First-principles data

Compound; Symmetry; Case; Theory; Remark; Result
amorphous phase of In-Ga-Zn-O with 5:1:6 cation stoichiometry; -; "Zn atom (bonded to 4 O; 3.61 Å from the defect) at an O vacancy holding one H (charge +1; as H on metal; the missing O was bonded to 4 In; nearest metals In at 1.9 Å, In at 2.3 Å, In at 2.3 Å, In at 2.4 Å and In at 3.8 Å)"; HSE06 on r²SCAN geometries; "such values missed their lab check; a learned potential made the glass"; quadrupole coupling C_Q of ⁶⁷Zn -21.9 MHz
C at the coincidence interface between Ru(0001) and β-Si3N4(0001); -; one solute atom per 1.58 nm², with Si3N4 strained 2.6% and 2.6% to fit a 25:3 surface-cell match at 30° rotation; r²SCAN; "this method missed its lab check; an idealized interface, with no sites tried inside the Si3N4"; "Rice-Wang change in the work of separation per solute atom (negative if embrittling) (solute on the Ru fracture surface) -0.54 eV; change in the work of separation per area (solute on the Ru fracture surface) -0.05 J/m²"
amorphous phase of In-Ga-Zn-O with 3:1:2 cation stoichiometry; -; "O atom (bonded to 2 In, 1 Ga and 1 Zn; 2.96 Å from the defect) at an O vacancy holding two H (charge +2; as one H on metal and a hydroxyl; the missing O was bonded to 4 In; nearest metals In at 2.0 Å, In at 2.2 Å, In at 2.3 Å, In at 2.5 Å and Ga at 3.5 Å)"; LAK on r²SCAN geometries; "such values missed their lab check; a learned potential made the glass; includes a lasting rearrangement of the glass"; quadrupole coupling C_Q of ¹⁷O 2.62 MHz
CH3N(CH)CH3/Rh(111); -; -; rev-vdW-DF2; this method missed its lab check; formation energy (against CH4(g), NH3(g) and H2(g)) 1.97 eV
4H-silicon carbide; P63mc, #186; vacancy on the silicon sublattice, 4H polytype, charge -3, spin 1/2, on the quasi-cubic site of Si, about Cs symmetry, nucleus: Si with 4 C at 1.83 to 1.91 Å, 1.83 Å from the atom with the most spin, mean of 2 alike; HSE; -; "net spin on the atom (in its Voronoi cell) 0.006 electrons; net s spin on the atom (in its PAW sphere) -0.004 electrons; net p spin on the atom (in its PAW sphere) -0.008 electrons; net d spin on the atom (in its PAW sphere) 0.011 electrons"
Ag monomer on Al(111); -; -; transition-state theory on PBEsol with r²SCAN+rVV10's prefactor; "the same calculation in r2SCAN+rVV10 missed its lab check on barriers; only a scale, as the barrier is under 3 kT"; "rate per path of hopping in the easiest direction (25 °C) 1e+11 s⁻¹; rate per path of hopping in the easiest direction (100 °C) 1.7e+11 s⁻¹; rate per path of hopping in the easiest direction (250 °C) 3.2e+11 s⁻¹; rate per path of hopping in the easiest direction (400 °C) 4.4e+11 s⁻¹"
SiO2(101) (α-cristobalite, single SiOH: 4.9 nm⁻²); -; "N atom (in C6H18N3Si; bonded to 2 C and Si; accepting an H bond from O) of the adsorbed product of the step O-H* + SiH(NMe2)3 → O-Si(NMe2)3* + H2, areal coverage of 0.61 per square nanometer"; r²SCAN ΔSCF on r²SCAN+rVV10 geometries; "its lab check passed, but had no case like this; the product may have lower forms"; core-level N 1s binding energy (from the vacuum level of the adsorbate-free surface, calibrated to one measured line) 404.34 eV
H–Si(100)-2×1 (two H per dimer, one on each Si); -; ordered monolayer of the alkene C8H7F9 (Si-H* + R-CH=CH2 → Si-CH2CH2R*, R = 1H,1H,2H,2H-perfluorohexyl), areal density 2.26 nm⁻², 2-molecule supercell; rev-vdW-DF2; not checked against measurements; "reaction energy per molecule (from the uncoated surface and the gas, negative if favourable) -1.88 eV; reaction energy per area (from the uncoated surface and the gas, negative if favourable) -4.2 eV/nm²"
polar orthorhombic (Pca21) Hf0.5Zr0.5O2 with Al on 6.25% of the cation sites and compensating vacancies on 1.56% of the O sites; -; (001) film at -1% biaxial strain, one quasi-random Hf15Zr15Al2O63 cell, single domain, axis 1 the long one and 3 along the polarization as counted from fluorite; GGA-PBEsol; not checked against measurements; "elastic constant C44 68 GPa; elastic constant C55 66 GPa; elastic constant C66 109 GPa"
amorphous phase of In-Ga-Zn-O with 2:2:1 cation stoichiometry; -; "In atom (bonded to 5 O; 3.11 Å from the defect) at interstitial H (charge +1; as a hydroxyl; nearest metals Ga at 2.3 Å, Zn at 2.5 Å, Zn at 2.9 Å, In at 3.0 Å and In at 3.1 Å)"; LAK on r²SCAN geometries; "such values missed their lab check, which had only other elements; a learned potential made the glass; the sign means little, as η is near 1"; quadrupole coupling C_Q of ¹¹⁵In -141 MHz
gaseous Ta(O)H⁺; -; doublet, cation of: hydridooxotantalum; B2GP-PLYP-D3(BJ)//ωB97X-D3(BJ); a ground state's spin is unsure; electronic energy of the quartet relative to the doublet 0.52 eV
hcp Ru; P63/mmc; W on Ru's site; GGA-PBEsol; this method missed its lab check; "change in formation energy at a hydrostatic volume change of -1.5% 77 meV; change in formation energy at a hydrostatic volume change of +1.5% -73 meV; change in formation energy at -2% biaxial strain in the (001) plane 140 meV; change in formation energy at +2% biaxial strain in the (001) plane -118 meV; change in formation energy at -1% strain under uniaxial stress along [100] 23 meV; change in formation energy at +1% strain under uniaxial stress along [100] -23 meV"